Simulation summary

Formula, Symmetry, Theory, Average DOS within approximately ±0.2 eV of the Fermi level [states/eV per atom]
tetragonal Ti5Pd, P4/mmm, vdW-DF3-opt2, 1.295